* orthorhombic TiRh in Cmcm, orthorhombic: r²SCAN Ti 3d orbital occupancy per atom 2.8, titanium 3d band centre (filled states only, Fermi level at zero) -2.70 eV, Rh 4d orbital occupancy per atom 8.3, rhodium 4d band centre (filled states only, Fermi level at zero) -3.56 eV
* triclinic EuRhF₆ in P1̄, triclinic: r²SCAN Eu 5d orbital occupancy per atom 0.8, centre of gravity of the occupied Eu 5d states with respect to the top of the valence band -4.77 eV, Eu 4f orbital occupancy per atom 6.2, centre of gravity of the occupied Eu 4f states with respect to the top of the valence band -1.15 eV, Rh 4d orbital occupancy per atom 7.0, centre of gravity of the occupied Rh 4d states with respect to the top of the valence band -2.12 eV
* tetragonal Y₅Ni₂Ge in I4/mcm, tetragonal: r²SCAN Y 4d orbital occupancy per atom 2.1, yttrium 4d band centre (filled states only, Fermi level at zero) -1.67 eV, Ni 3d orbital occupancy per atom 8.9, nickel 3d band centre (filled states only, Fermi level at zero) -1.94 eV, Ge 4s orbital occupancy per atom 1.4, germanium 4s band centre (filled states only, Fermi level at zero) -8.37 eV
* monoclinic LaSiF₇ in P2₁/m, monoclinic: r²SCAN F 2p orbital occupancy per atom 5.6, centre of gravity of the occupied F 2p states with respect to the top of the valence band -1.81 eV
* tetragonal Sc₄CoGa₃ in P4/mmm, tetragonal: r²SCAN Sc 3d orbital occupancy per atom 1.9, scandium 3d band centre (filled states only, Fermi level at zero) -1.87 eV, Co 3d orbital occupancy per atom 7.8, cobalt 3d band centre (filled states only, Fermi level at zero) -2.17 eV, Ga 4s orbital occupancy per atom 1.2, gallium 4s band centre (filled states only, Fermi level at zero) -6.64 eV
* rhombohedral Rb₄LaNp₃Se₈ in R3̄m, rhombohedral: r2SCAN+rVV10 Rb 4p orbital occupancy per atom 6.0, centre of gravity of the occupied Rb 4p states with respect to the top of the valence band -11.59 eV, La 5d orbital occupancy per atom 1.7, La 4f orbital occupancy per atom 0.2, centre of gravity of the occupied La 4f states with respect to the top of the valence band -2.03 eV, Np 6d orbital occupancy per atom 1.9
* rhombohedral RbMnBr₂Cl in R3̄m, rhombohedral: r2SCAN+U+rVV10 Cl 3p orbital occupancy per atom 5.7, centre of gravity of the occupied Cl 3p states with respect to the top of the valence band -2.65 eV
* orthorhombic MnFe(PO₄)₂ in Pmn2₁, orthorhombic: r2SCAN+U Mn 3d orbital occupancy per atom 4.9, centre of gravity of the occupied Mn 3d states with respect to the top of the valence band -3.37 eV, Fe 3d orbital occupancy per atom 5.6, centre of gravity of the occupied Fe 3d states with respect to the top of the valence band -6.25 eV, P 3p orbital occupancy per atom 1.0, centre of gravity of the occupied P 3p states with respect to the top of the valence band -5.62 eV
* tetragonal Mg₃Ir₅Si₂ in P4/mbm, tetragonal: r²SCAN Ir 5d orbital occupancy per atom 8.4, iridium 5d band centre (filled states only, Fermi level at zero) -2.93 eV, Si 3p orbital occupancy per atom 2.9, silicon 3p band centre (filled states only, Fermi level at zero) -5.30 eV
* tetragonal HfNbGe in I4/mmm, tetragonal: r²SCAN Hf 5d orbital occupancy per atom 3.0, hafnium 5d band centre (filled states only, Fermi level at zero) -2.07 eV, Nb 4d orbital occupancy per atom 4.3, niobium 4d band centre (filled states only, Fermi level at zero) -2.13 eV, Ge 4s orbital occupancy per atom 1.2, germanium 4s band centre (filled states only, Fermi level at zero) -9.30 eV
* hexagonal CePdSb in P6₃/mmc, hexagonal: r²SCAN Ce 5d orbital occupancy per atom 1.9, centre of gravity of the occupied Ce 5d states with respect to the top of the valence band -2.88 eV, Ce 4f orbital occupancy per atom 1.2, centre of gravity of the occupied Ce 4f states with respect to the top of the valence band -0.69 eV, Pd 4d orbital occupancy per atom 9.4, centre of gravity of the occupied Pd 4d states with respect to the top of the valence band -3.42 eV
* ErCo3Ga2 in P6/mmm: r²SCAN Er 5d orbital occupancy per atom 2.2, erbium 5d band centre (filled states only, Fermi level at zero) -2.82 eV, Co 3d orbital occupancy per atom 7.8, cobalt 3d band centre (filled states only, Fermi level at zero) -2.36 eV, Ga 4s orbital occupancy per atom 1.1, gallium 4s band centre (filled states only, Fermi level at zero) -7.37 eV